Crystal; Symmetry; Case; Theory; Remark; Minimum first-shell coordination distance d_min of Pb [Å]; Maximum first-shell Pb–neighbour separation r_max [Å]
Pb2Sn2Se2STe; Cm; +3% biaxial strain in (001), no Poisson relaxation; HSE; -; 2.910; 3.459
Pb3SnSe3Te; R3m; -2% biaxial strain in the (0001) plane; r²SCAN; doubtful: two programs disagree under PBEsol; 2.984; 3.322
Sn2Pb2S2TeSe; Pm; -; r²SCAN+rVV10; -; 2.859; 3.635
PbSi5; C2/m; -; r²SCAN; -; 2.608; 2.653